Calculated properties

Within PET-MAD-S 1.6 (machine-learned potential), substitutional La on the Y site (14-fold site) in InPd4Y5 [P4/mmm] (1 of 20 replaced) is found to have a substitution energy of 0.30 eV. Substitutional Ta on the Zr site in B6HfZr2 [P6/mmm] (1 of 12 replaced) was studied in MACE-MPA-0 (machine-learned potential), where its substitution energy equals 0.73 eV. Substitutional O on the N site (site 2 of 2) in iridium dinitride (IrN2) [P21/c] (1 of 24 replaced) was studied in DFT (PBEsol), where its substitution energy equals -0.38 eV. Within DFT-LDA, V substituting for Bi (site 1 of 3) in nevskite (BiSe) [P-3m1] (1 in 18) (remark: doubtful: it includes the strain energy of another functional's geometry) is found to have a substitution energy of 0.41 eV. Substitutional In on the Si site in A15 trimolybdenum silicide [Pm-3n] (1 of 8 replaced) was studied in PET-MAD-S 1.6 (machine-learned potential), where its substitution energy equals 2.01 eV. Within optB86b-vdW, Be substituting for Mg in AlB2-type MgB2 [P6/mmm] (1 in 24) (remark: doubtful: it includes the strain energy of another functional's geometry) is found to have a substitution energy of 1.20 eV. Within hybrid DFT (HSE06), Cl substituting for P in TaP [I41md] (1 in 18) (remark: doubtful: it includes the strain energy of another functional's geometry) is found to have a substitution energy of 2.81 eV. Within DFT-LDA, substitutional Cu on the Mg site in AgCl3Mg [P-31m] (1 of 6 replaced) (remark: doubtful: it includes the strain energy of another functional's geometry) is found to have a substitution energy of 4.77 eV.